Computed values

A (110) film of MgIr4 (about 13 Å thick ({210} on the underlying cubic axes), with Pt for the outermost Ir) was studied in DFT (r2SCAN), where its work function equals 5.2 eV.

Within r2SCAN+SOC, the (001) surface of Nb8Pd (space group Fmmm) (6.9 Å film) is found to have a work function of 4.6 eV.

A slab cut parallel to the (110) plane of IrMgSc2 (~9 Å thick, indexed on the ordered crystal's axes, outermost Ir replaced by Co) was studied in mBEEF, where its work function equals 3.6 eV.

Within DFT (r2SCAN), Heusler Au2InY(110) surface (t_film = 7.3 Å) is found to have a work function of 3.9 eV.

monoclinic HfNi2Te3(001) surface (space group C2/m) (t_film = 7.1 Å) was studied in DFT-PBEsol, where its work function equals 4.7 eV.

Within DFT (r2SCAN), cubic AlCu2Pt(110) surface (space group F-43m) (t_film = 4.2 Å) is found to have a work function of 4.8 eV.

The (100) surface of Fe4CoPt3 (space group I4/mmm) (9.4 Å film) was studied in hybrid DFT (HSE06) (remark: doubtful: the cells may be in different spin or electronic states, so their differences needn't come from the stated change), where its work function equals 4.5 eV.

The (10-10) surface of MgLaCu (space group P-62m) (19.8 Å film) was studied in DFT (LDA), where its work function equals 3.1 eV.

monoclinic LaPd2Sn2(010) surface (space group C2/m) (t_film = 10.2 Å) was studied in hybrid DFT (HSE06), where its work function equals 3.8 eV.

Within DFT-PBEsol, a slab cut parallel to the (110) plane of CdPd (approximately 11 Å thick, with Ag on the outermost Cd sites) is found to have a work function of 4.9 eV.

The (11-20) surface of Hf2TaC2N (space group P3m1) (8.0 Å film) was studied in r2SCAN+SOC, where its work function equals 3.3 eV.

orthorhombic BCrW(100) surface (space group Immm) (t_film = 6.1 Å) was studied in hybrid DFT (HSE06), where its work function equals 4.3 eV.

Within DFT (r2SCAN), a slab cut parallel to the (100) plane of CoIr4Ru4 (ca. 8 Å thick, in the ordered crystal's own setting) (remark: doubtful) is found to have a work function of 4.6 eV.

A slab cut parallel to the (101) plane of HfMg2Zn3 (roughly 12 Å in thickness, a {310} face of the cubic parent, outermost magnesium substituted with calcium) was studied in hybrid DFT (HSE06), where its work function equals 3.3 eV.

Within DFT-PBEsol, rhombohedral Cu6HfZr(11-20) surface (space group R-3) (t_film = 7.4 Å) is found to have a work function of 4.8 eV.

A 2D sheet of monoclinic ClSV (space group C2/m) (2L) was studied in DFT (LDA), where its work function equals 5.4 eV.

The (001) surface of Pt6Cu5Sb (space group Immm) (5.9 Å film) was studied in DFT (r2SCAN), where its work function equals 5.1 eV.

Within DFT-PBEsol, a slab cut parallel to the (110) plane of MgMnPtRh (around 9 Å in thickness) is found to have a work function of 4.5 eV.

Within DFT-PBEsol, the (001) surface of PdCuSn (space group I4/mmm) (20.3 Å film) is found to have a work function of 4.6 eV.

Within r2SCAN+rVV10, the (11-20) surface of CoPdGe2Si2 (space group R3m) (5.9 Å film) is found to have a work function of 4.9 eV.

cubic Ir2Si(311) surface (space group Fm-3m) (t_film = 11.8 Å) was studied in DFT (r2SCAN), where its work function equals 4.9 eV.

hexagonal Fe6Ge2P(10-10) surface (space group P-62m) (t_film = 16.4 Å) was studied in DFT-PBEsol, where its work function equals 4.7 eV.

The (110) surface plane of vanadium(IV) oxide(R) (t_film = 6.4 Å) was studied in vdW-DF2, where its work function equals 5.5 eV. In experiments on VO2 (P21/c), the work function is 4.81 eV.

A sheet of VPt2S4Te2 (space group C2/m) (2 layers) was studied in r2SCAN+D3(BJ) (remark: doubtful: the cells may differ in a second way, such as a distortion that only some of them made, so their differences needn't come from the stated change), where its work function equals 5.2 eV.